ordered Hg0.25Zn0.75S0.875Se0.125 (space group #156), (11-20)-plane biaxial strain: -2% by GGA-PBE → strain normal to the (11-20) plane 1.931 %